GaN/Ca0.9Ta0.1O1.15 interface
functional: r2SCAN with hybrid band edges
remark: a learned potential made the glass
VBO (barrier for holes): 0.526 eV